Calculated properties

compound; system; functional; remark; result
amorphous In-Ga-O with In:Ga = 2:1; "O atom (bonded to 1 In and 2 Ga; to 2 In and 2 Ga without the defect; 2.84 Å from the defect) at interstitial H (charge -1; as a hydroxyl; nearest metals Ga at 2.4 Å, In at 2.6 Å, Ga at 2.8 Å, In at 3.0 Å and In at 3.1 Å)"; r2SCAN; "not checked against measurements; a learned potential made the glass; metals trap two of the electrons, and in HSE06 such forms are almost never as stable as charge +1; without the cell's charged background, about 0.2 eV higher per unit of positive charge; with the core hole its sign may differ"; "ΔEB(O 1s, initial state) with respect to the pristine-film O average -0.28 eV; ΔEB(O 1s, initial state) with respect to the same site in the defect-free cell -0.55 eV"
adsorbate-free Ta(110) surface; ordered monolayer of the sulfonic acid C10H5F17O3S (R-SO3H → RSO3* + ½ H2, R = 1H,1H,2H,2H-perfluorodecyl), 3.72 molecules per nm², 2 per cell; rev-vdW-DF2; this kind of calculation missed its lab check; monolayer thickness (top atom of the uncoated surface to top atom of the molecules, excluding H) 16.4 angstrom
α-cristobalite SiO2(101) with a single-silanol density of 4.9 nm⁻²; "reaction O-AlMe2* + glycol → O-AlMe(OCH2CH2OH)* + CH4 (co-reactant's ligand exchange; following O-H* + AlMe3 → O-AlMe2* + CH4; the grafted Al is bonded to one O and one OH of the surface), 1.63 nm² cell"; r²SCAN+rVV10; -; "top of the slab's occupied states referenced to vacuum after the step once any gaseous product has left -6.97 eV; post-reaction slab LUMO (vs. vacuum, any volatile product removed) -1.28 eV; net change over the step in the simulation cell's out-of-plane dipole (positive outwards, initial surface to final surface, any gas-phase product removed) 0.22 e Å"
gas-phase dissociative ionization e⁻ + Zn(NMe2) → Zn + NMe2⁺ (rearranged) + 2 e⁻; -; CCSD(T)//ωB97X-D3(BJ); not checked against measurements; thermochemical onset at 0 K 6.26 eV
amorphous In-Ga-O with In:Ga = 1:1; "O atom (bonded to 3 Ga; 3.16 Å from the defect) at an O vacancy holding one H (charge +1; as H on metal; the missing O was bonded to 1 In and 2 Ga; nearest metals Ga at 1.6 Å, In at 2.2 Å, Ga at 2.8 Å, In at 3.4 Å and Ga at 3.6 Å)"; r2SCAN; "such values missed their lab check; a learned potential made the glass; includes a lasting rearrangement of the glass"; "¹⁷O quadrupole coupling constant (C_Q) 4.41 MHz; electric field gradient asymmetry parameter 0.52"
bare monoclinic ZrO2(-111); "C atom (bonded to 3 H and N; one of 2 alike) of intact adsorbed HNMe2, coverage 0.75 per nm²"; r²SCAN ΔSCF on r²SCAN+rVV10 geometries; its lab check passed, but had no case like this; EB(C 1s) (adsorbate-free surface E_vac = 0, calibrated to one experimental line) 291.22 eV
t-phase HfO2 (space group P42/nmc) with 3.12 cation% Ba and 6.25 cation% Nb; stress-free, one quasi-random Hf29Nb2BaO64 cell; HSE06 on r²SCAN+rVV10 geometries; "not checked against measurements; the tetragonal cell is distorted, and is tetragonal only on average"; "offset of the highest occupied level from that of the polar Pca2_1 phase, aligned at the anions -0.34 eV; conduction-band-minimum shift from the polar Pca21 phase's value, anion-aligned 0.22 eV"
vacant As site close to the coherent, pseudomorphic In0.5Al0.5As/In0.5Ga0.5As(001) interface; 5.1 Å into the In0.5Al0.5As from interface 1, at a site bonded to 2 Al + 2 In; HSE06; "one site in one model; includes a wider rearrangement of the stack; this method missed its lab check"; disproportionation energy U_eff for 2 D^q → D^(q+1) + D^(q−1), q = -1 0.65 eV